Computed values

Formula; Space group; Case; Method; Remark; Average nearest-neighbor outward relaxation at the defect site [angstrom]; Largest displacement of a host atom [angstrom]
Zr3Ta2AlC2; P3m1; neutral Ta vacancy (site 1 of 2), 32-atom cell; DFT-r2SCAN; -; 0.058; 0.100
Ga₂LaPdRh; P4/nmm, no. 129; point defect Pd_Rh[0], supercell size: 30 atoms; DFT-r2SCAN; -; 0.031; 0.043
LaRh₂Zn₃; P6/mmm, no. 191; point defect Rh_Zn[0], supercell size: 36 atoms; DFT-r2SCAN; -; 0.028; 0.116
F₆Li₂Sn; P4₂/mnm, no. 136; point defect Li_Sn[0], supercell size: 36 atoms; DFT-r2SCAN; -; -0.082; 0.475
Al₃GaHf₂; R3̄m, no. 166; point defect Al_Ga[0], supercell size: 24 atoms; DFT-r2SCAN; -; 0.003; 0.009
BaGa3Si; I4mm; neutral Ga vacancy (5-fold site), 45-atom cell; DFT-r2SCAN; -; -0.061; 0.099
Ta3TiC3Si; Cm; neutral Ti-on-Ta antisite (site 3 of 3), 24-atom cell; DFT-PBEsol; -; -0.008; 0.024
Cu₄K₂Se₉Y₄; C2/m, no. 12; point defect V_Cu[0] (5-fold site), supercell size: 38 atoms; DFT-r2SCAN; -; 0.005; 0.112
K₃O₉Ta₂Zr; P3̄m1, no. 164; point defect V_Ta[0], supercell size: 30 atoms; DFT-r2SCAN; -; 0.239; 0.810
AlCoFeNi; F4̄3m, no. 216; point defect Ni_Fe[0], supercell size: 32 atoms; DFT-r2SCAN; -; 0.043; 0.066
S₃SeSn₄Te₄; P3m1, no. 156; point defect V_Te[0] (site 1 of 4), supercell size: 36 atoms; r2SCAN+D3(BJ); doubtful: the cells may differ in a second way, such as a distortion that only some of them made, so their differences needn't come from the stated change; 0.014; 2.613
Cd₅S₆Zn; Pm, no. 6; point defect V_Cd[0] (site 2 of 5), supercell size: 24 atoms; DFT-r2SCAN; -; -0.047; 0.099